DFT results

| Formula | Space group | Method | Reflectance (450 nm) [%] | Reflectance (550 nm) [%] | Reflectance (633 nm) [%] | Reflectance (650 nm) [%] |
|---|---|---|---|---|---|---|
| Hf4GaC2P | P-6m2 | r²SCAN | 42 | 43 | 48 | 50 |
| Zr3Ni3Zn | No. 63 | r²SCAN | 53 | 53 | 57 | 58 |
| Ba2BiTeO6 | Fm-3m | r²SCAN | 19 | 23 | 15 | 14 |
| Sc2Mg2AuCd3 | No. 115 | r²SCAN | 46 | 38 | 48 | 51 |